Crystal  Symmetry  Functional  Result
RbCdAuS₂  Pcca  r²SCAN+rVV10  rms displacement along one axis at 0 K (Rb) 0.058 Å; rms displacement along one axis at 0 K (Cd) 0.050 Å; rms displacement along one axis at 0 K (Au) 0.044 Å; rms displacement along one axis at 0 K (S) 0.058 Å
Ag3Ge5P6  I-43m  DFT (r2SCAN)  rms displacement along one axis at 0 K (Ag) 0.052 Å; rms displacement along one axis at 0 K (Ge) 0.042 Å; rms displacement along one axis at 0 K (P) 0.048 Å
CrWF₆  R3̄  r²SCAN+U  rms displacement along one axis at 0 K (Cr) 0.038 Å; rms displacement along one axis at 0 K (W) 0.030 Å; rms displacement along one axis at 0 K (F) 0.062 Å
SrCdAsH  P6₃mc  DFT (r2SCAN)  rms displacement along one axis at 0 K (Sr) 0.044 Å; rms displacement along one axis at 0 K (Cd) 0.042 Å; rms displacement along one axis at 0 K (As) 0.043 Å; rms displacement along one axis at 0 K (H) 0.150 Å
Cu₃VSeS₃  R3m  DFT (r2SCAN)  rms displacement along one axis at 0 K (Cu) 0.049 Å; rms displacement along one axis at 0 K (V) 0.039 Å; rms displacement along one axis at 0 K (Se) 0.042 Å; rms displacement along one axis at 0 K (S) 0.049 Å
CaMgIn₄S₈  R3m  DFT (r2SCAN)  rms displacement along one axis at 0 K (Ca) 0.054 Å; rms displacement along one axis at 0 K (Mg) 0.063 Å; rms displacement along one axis at 0 K (In) 0.043 Å; rms displacement along one axis at 0 K (S) 0.054 Å
NbCoGe  Pnma  DFT (r2SCAN)  rms displacement along one axis at 0 K (Nb) 0.034 Å; rms displacement along one axis at 0 K (Co) 0.038 Å; rms displacement along one axis at 0 K (Ge) 0.035 Å
ScUS₃  Cmcm  DFT (r2SCAN)  rms displacement along one axis at 0 K (Sc) 0.045 Å; rms displacement along one axis at 0 K (U) 0.032 Å; rms displacement along one axis at 0 K (S) 0.050 Å